Calculated properties

Within r2SCAN, Ca2Ni3Ga5 [Ibam] is found to have a field gradient Vzz (Ca) of 1.33 ×10²¹ V/m², a field gradient's asymmetry (Ca) of 0.33, a quadrupole coupling size (Ca) of 1.31 MHz and a highest NQR line (Ca) of 0.278 MHz.
Within r2SCAN, Mg8Sn4Bi [Pm-3m] is found to have a field gradient Vzz (Mg) of -0.73 ×10²¹ V/m², a field gradient's asymmetry (Mg) of 0.00, a quadrupole coupling size (Mg) of 3.51 MHz, a highest NQR line (Mg) of 1.05 MHz and a field gradient Vzz (Bi) of 0.00 ×10²¹ V/m².
La2InSb4 [P-4m2] was studied in r2SCAN+rVV10, where its field gradient Vzz (La) equals -4.66 ×10²¹ V/m², its field gradient's asymmetry (La) equals 0.68, its quadrupole coupling size (La) equals 23.2 MHz, its highest NQR line (La) equals 4.73 MHz, its field gradient Vzz (In) equals -2.92 ×10²¹ V/m² and its field gradient's asymmetry (In) equals 0.00.
Within r2SCAN, Mg2Rh2As [P4/mbm] is found to have a field gradient Vzz (Mg) of 1.83 ×10²¹ V/m², a field gradient's asymmetry (Mg) of 0.21, a quadrupole coupling size (Mg) of 8.79 MHz, a highest NQR line (Mg) of 2.61 MHz, a field gradient Vzz (Rh) of 6.04 ×10²¹ V/m² and a field gradient's asymmetry (Rh) of 0.50.